First-principles data

When nitrogen vacancy migration in GaN (triply positive) is calculated with CCSD(T) embedded in RPA+ (remark: not checked against measurements), the single-hop diffusion barrier at the shortest hop distance of 3.18 Å is 2.97 eV.
We ran r2SCAN on electron self-trapping in LaAuO [P4/nmm] (remark: The perfect crystal gains by a distortion that a defect or a carrier set off in another calculation, so it is probably unstable at 0 K, and these numbers are for the undistorted form; no self-trapped carrier was found) and found that its self-trapping energy is 0.00 eV.
When migration of the C_O–V_O pair in θ-Al2O3 (net charge 0) is calculated with r2SCAN (remark: r2SCAN's barrier changed by +0.39 eV from the smaller supercell to the larger, so it may not be converged in the cell's size; this method missed its lab check), the diffusion barrier along [0 1 0] is 3.39 eV.
When a (100)-oriented Ca3Ga2As4 surface [Pnnm] (outermost layer a half-occupied layer of Ca, subsurface Ga, from the bulk band edges) is calculated with r2SCAN, the E_vac − E_CBM is 2.98 eV.
We ran r2SCAN on a (101)-oriented BaGdCo2O5 surface [P4/mmm] (outermost layer a half-occupied layer of Ba, subsurface O) and found that its E_vac − EF is 2.85 eV.
We ran r2SCAN on the (310) surface of Ag4CuF5 [I4/m] (ending in F over F and Ag) and found that its Cu magnetic moment (topmost sites, within atomic spheres) is 0.72 μB.
We ran HSE06 on an oxygen-site vacancy (VO) in MgGe2O5 [P-1] (Wyckoff 2i, at 0.12 0.95 0.25 in direct coordinates) and found that its charge-state transition level (0/2+) referenced to the VBM is 3.03 eV, its charge-state transition level (0/2+) under the CBM is 1.64 eV, its charge-state transition level (-/0) referenced to the VBM is 4.60 eV, its charge-state transition level (-/0) under the CBM is 0.06 eV, its charge-state transition level (2-/-) referenced to the VBM is 4.65 eV and its charge-state transition level (2-/-) under the CBM is 0.01 eV.
We ran HSE06 on an interstitial hydrogen atom (H_i) in Li3BS3 [Pnma] and found that its charge-state transition level (-/+) referenced to the VBM is 1.90 eV and its charge-state transition level (-/+) under the CBM is 2.24 eV.
When germanium on the silicon site (GeSi) in GeSiSe3 [C2/m] is calculated with r2SCAN+rVV10 with HSE06 band edges, the charge-state transition level (2-/0) referenced to the VBM is 1.11 eV and the charge-state transition level (2-/0) under the CBM is 0.43 eV.
We ran HSE06 on an oxygen-site vacancy adjacent to germanium at the lanthanum position (VO–GeLa) in hexagonal La2O3 [P-3m1] and found that its metastable charge-state transition level (2+/3+) referenced to the VBM is 3.84 eV, its metastable charge-state transition level (2+/3+) under the CBM is 1.47 eV, its metastable charge-state transition level (+/2+) referenced to the VBM is 1.91 eV, its metastable charge-state transition level (+/2+) under the CBM is 3.40 eV, its metastable charge-state transition level (0/+) referenced to the VBM is 4.28 eV and its metastable charge-state transition level (0/+) under the CBM is 1.03 eV.
We ran r2SCAN with HSE06 band edges on chromium at the titanium position (CrTi) in Ti3O3N2 [Cmcm] (site (0, 0.14, 0.55), multiplicity 8, Wyckoff letter f) and found that its N_unpaired (q = +2) is 0.00, its N_unpaired (q = +1) is 1, its N_unpaired (q = 0) is 2 and its N_unpaired (q = -1) is 3.
When a random solid solution of Zr0.75Sn0.25O2 [P2_1/c] is calculated with r2SCAN, the formation enthalpy is -3.23 eV atom⁻¹.
When a (201)-oriented HfTi3N4 surface [Cmmm] (outermost layer HfTi3N4, subsurface HfTi3N4) is calculated with r2SCAN, the E_vac − EF is 2.51 eV.
We ran r2SCAN with HSE06 band edges on gadolinium at the tungsten position (GdW) in γ-WO3 (4e site (0.03, 0.03, 0.28)) and found that its number of unpaired electrons outside 4f shells in charge state +1 is 0.00, its number of unpaired electrons outside 4f shells in charge state 0 is 1, its number of unpaired electrons outside 4f shells in charge state -1 is 0.00 and its number of unpaired electrons outside 4f shells in charge state -3 is 0.00.
When a (010)-oriented alpha-PdBi2 surface [C2/m] (outermost layer PdBi2, subsurface PdBi2) is calculated with r2SCAN, the direction-averaged surface stress (tensile positive) is 0.8 N/m.
When a (201)-oriented Nb2CrB2 surface [P4/mbm] (outermost layer B, subsurface Nb) is calculated with r2SCAN, the Cr magnetic moment (topmost sites, within atomic spheres) is 2.23 μB.